Computed values

LDA predicts that rock salt Zn0.67Mg0.33O with Sn on 2.08% of the cation sites and compensating vacancies on 2.08% of the cation sites (stress-free, one quasi-random Zn30Mg16SnO48 cell) (remark: not checked against measurements) has a cell parameter a of 4.203 Å.
r²SCAN predicts that an O atom (bonded to 1 In and 3 Zn; 4.00 Å from the defect) at interstitial H (charge -1; as a hydroxyl; nearest metals In at 2.5 Å, In at 2.6 Å, Zn at 2.6 Å, Zn at 2.7 Å and In at 2.9 Å) in amorphous oxide with a metal composition of In:Ga:Zn = 5:1:6 (remark: not checked against measurements; a learned potential made the glass; it may ionize in a larger cell; metals trap two of the electrons, and in HSE06 such forms are almost never as stable as charge +1; includes a lasting rearrangement of the glass; without the cell's charged background, about 0.2 eV higher per unit of positive charge; with the core hole its sign may differ) has an O 1s BE shift (initial state only) vs. mean O BE of the defect-free film of -0.04 eV and an initial-state O 1s core-level shift (CLS) from the same atom's binding energy in the pristine structure of -0.07 eV.
PBE0-D3(BJ)/SMD//B3LYP-D4 gives the aqueous HCl + Sn(OH)2(CH3)(OSn(OH)3) reaction that gives Sn(OH)3(CH3) + SnCl(OH)3 (in pure water, 1 M undissociated molecules, continuum solvation only) (remark: checked against only a few measurements) a free-energy change ΔG from reactants to products at 25 °C of -64.1 kJ mol⁻¹.
RPBE predicts that a single Ru adatom on two layers of pseudomorphic Co on Cu(100) (remark: the same calculation in r2SCAN+rVV10 missed its lab check on metal adatoms; the added element's arrangement is assumed) has an energy of adsorption from the free atom (negative for stable adsorption) of -4.635 eV.
r²SCAN with semicore states predicts that a Ga atom (bonded to 4 O at 1.83 to 1.93 Å) in amorphous oxide with a metal composition of In:Ga:Zn = 2:2:1 (defect-free, melt-quenched sample 2) (remark: such values missed their lab check; a learned potential made the glass) has a ⁷¹Ga quadrupolar coupling constant C_Q of 19.1 MHz.
PBE0-D3(BJ)//ωB97X-D3(BJ) predicts that the reactant complex of the gas-phase protolysis SnCl4 + CH3OH → Sn(CH3O)Cl3 + HCl (singlet) (remark: not checked against measurements) has a relative enthalpy ΔH at 298 K (isolated reactants taken as zero) of -35.9 kJ mol⁻¹.
GGA-PBEsol gives the band of the bend of OH bonded to Si (mixed with the motion of the slab's own bonds; one mode per cell) at the reacting site before the step O-MoCl4* + H2O → O-MoCl3(OH)* + HCl (earlier: MoCl5 binds at O-H and loses Cl as HCl) on Q³ α-cristobalite SiO2(101) surface (4.9 SiOH nm⁻²) (cell covering 1.6 square nanometres) (remark: not checked against measurements) an IR intensity per cell with the field normal to the surface of 15 km/mol.
HISS gives S on Si's site next to a vacancy of Si in diamond cubic Si (Fd-3m) (net spin 0 μB at charge 0 and 1 μB at charge -1) (remark: the spin is unsure; a lower electronic state was found; such values missed their lab check) a vertical optical transition energy for electron ionization at q = -1 of 0.42 eV and a vertical photoluminescence energy for hole capture at charge -1 of 1.00 eV.